Computed values

ordered Mg₀.₂Zn₀.₈Se₀.₈Te₀.₂ (100) surface (Imm2), film 8.2 angstroms in thickness by PBEsol -> computed minimum direct band gap 1.675 eV
InGaPSb (Cm) by HSE06 -> computed minimum direct band gap 0.368 eV
AcOCl (P4/nmm), (100) surface, 4.2 Å film by r²SCAN -> computed minimum direct band gap 5.218 eV
AcLaS4, (010) film, about 8 Å thick (on the ordered crystal's own axes), with Lu for the outermost Ac by HSE06 -> computed minimum direct band gap 2.235 eV
CaAl2Si2-type BaMg2As2 (P-3m1) by HSE06 -> computed minimum direct band gap 2.177 eV
ordered Hf₁.₅Ti₀.₅BiP (112̄0) surface (P3m1), film 5.6 angstroms in thickness by HSE06 (remark: doubtful) -> computed minimum direct band gap 0.285 eV
orthorhombic Sb₂Se₃ (Pnma), nanosheet, 2-layer slab by HSE06@PBE -> computed minimum direct band gap 1.375 eV [experiment: bulk Sb2Se3 (orthorhombic, Pnma): smallest direct gap 1.17 eV (298 K)]
PbSnS2 (C2/m), (010) surface, 8.2 Å film by LDA -> computed minimum direct band gap 1.255 eV
ThSe₂Cl₂ (C2/m), nanosheet, 3-layer slab by rVV10 -> computed minimum direct band gap 1.078 eV
ZnAlPS (R3m) by r²SCAN -> computed minimum direct band gap 2.605 eV
PdF4, (100) film, about 12 Å thick, with Cl for the outermost F by vdW-DF3-opt2 (remark: doubtful: the gap is so narrow that the bands may be crossed or inverted) -> computed minimum direct band gap 0.052 eV
Hf₂Pt₃S₇Se₃ (Cm) by HSE06+D3(BJ) -> computed minimum direct band gap 1.371 eV, harmonic mean of the directional hole effective masses 0.346 m_0
Si2GeSn (Fmm2), (010) surface, 14.5 Å film, hydrogen-capped by r²SCAN -> computed minimum direct band gap 0.720 eV
ordered Sn₀.₇₅Ge₀.₂₅Se (010) surface (P2/c), film 16.6 angstroms in thickness by r²SCAN -> computed minimum direct band gap 0.488 eV
ordered Hg₀.₅Zn₀.₅Te (010) surface (Pna2₁), film 8.9 angstroms in thickness by HSE06 -> computed minimum direct band gap 2.101 eV
Pd2Se3 (Cmcm), sheet, 2 layers by rVV10 -> computed minimum direct band gap 0.482 eV